amorphous InGaZnO₄, In atom (bonded to 5 O; to 6 O without the defect; 1.96 Å from the defect) at an O vacancy (charge 0; the missing O was bonded to 3 In and 1 Ga; nearest metals Ga at 1.8 Å, In at 2.0 Å, In at 2.3 Å, In at 2.6 Å and Ga at 3.6 Å) / LAK on r2SCAN geometries (remark: such values missed their lab check, which had only other elements; a learned potential made the glass; it may ionize in a larger cell) / ¹¹⁵In quadrupole coupling C_Q (eQV_zz/h) 85 MHz